Computed values

Formula  Space group  System  Method  Remark  Activation energy of diffusion at a fixed vacancy concentration [eV]
titanium disilicide  Cmcm  potassium diffusing by the vacancy mechanism, on the Si site, paired with a V_Si, axes a < c < b  optB86b-vdW on r²SCAN geometries  the same calculation in r2SCAN missed its lab check  0.26